First-principles data

Within RPBE, NiPt₂Sn₆(1 0 3) surface in I4/mmm is found to have an adsorption energy of C by RPBE of 3.95 eV, an adsorption energy of CH3 by RPBE of 0.84 eV and an adsorption energy of C less that of CH3 by RPBE of 3.11 eV.

Mo₃B₂ in P4/mbm was studied in RPBE (remark: +1.52 eV on another face), where its adsorption energy of C by RPBE equals 1.91 eV.

The (0001) surface of Rh5Ge3 in P63/mcm was studied in RPBE, where its adsorption energy of C by RPBE equals 2.48 eV.

Within RPBE, SmIrIn(2 1 0) surface in Pnma is found to have an adsorption energy of C by RPBE of 2.82 eV.

Ni₂ZnGe(1 1 0) surface in Fm3̄m (slab: large) was studied in RPBE (remark: relaxed again to a volume 8% larger than its try's), where its adsorption energy of C by RPBE equals 2.99 eV, its adsorption energy of CH3 by RPBE equals 1.25 eV and its adsorption energy of C less that of CH3 by RPBE equals 1.74 eV.

The (10-10) surface of Fe9GaGe2 in P63/mmc was studied in RPBE, where its adsorption energy of C by RPBE equals 1.85 eV, its adsorption energy of O by RPBE equals -0.10 eV and its adsorption energy of C less that of O by RPBE equals 1.94 eV.

Within RPBE, Rh₅Bi₈(1 1 0) surface in C2/m is found to have an adsorption energy of C by RPBE of 3.37 eV.

ordered FeGa₂.₅Al₀.₅ in C2/m was studied in RPBE, where its adsorption energy of C by RPBE equals 1.74 eV.

Heusler MgNi₂Sn(1 1 0) surface was studied in RPBE, where its adsorption energy of C by RPBE equals 2.34 eV, its adsorption energy of CH3 by RPBE equals 1.05 eV and its adsorption energy of C less that of CH3 by RPBE equals 1.29 eV.

Within RPBE, the (100) surface of SmPd2Pb in Pmma is found to have an adsorption energy of C by RPBE of 3.31 eV and an adsorption energy of CH3 by RPBE of 0.48 eV.

Within RPBE, Pd₃BeAl₂(0 1 0) surface in Cmmm is found to have an adsorption energy of C by RPBE of 3.75 eV, an adsorption energy of CH3 by RPBE of 0.91 eV and an adsorption energy of C less that of CH3 by RPBE of 2.84 eV.

Within RPBE, the (10-14) surface of Hf2CN in R-3m is found to have an adsorption energy of C by RPBE of 3.03 eV.

Pt₁₅Zn₁₃Al₄ in P4mm (slab: large) was studied in RPBE (remark: +3.74 eV and +3.73 eV on other faces), where its adsorption energy of C by RPBE equals 3.15 eV.

B20 cobalt monosilicide(1 0 0) surface in P2₁3 was studied in RPBE, where its adsorption energy of C by RPBE equals 3.02 eV.

Within RPBE, the (001) surface of ThCr2Si2-type BaRu2As2 in I4/mmm (slab: large) is found to have an adsorption energy of C by RPBE of 2.83 eV, an adsorption energy of O by RPBE of -0.24 eV and an adsorption energy of C less that of O by RPBE of 3.07 eV.

Ni₂₇Au₁₄Ge₁₀(0001) surface in P3̄ (slab: large) was studied in RPBE, where its adsorption energy of C by RPBE equals 4.09 eV, its adsorption energy of CH3 by RPBE equals 1.22 eV and its adsorption energy of C less that of CH3 by RPBE equals 2.87 eV.

Hf₂Pt₂In(1 0 1) surface in P4₂/mnm was studied in RPBE, where its adsorption energy of C by RPBE equals 1.95 eV.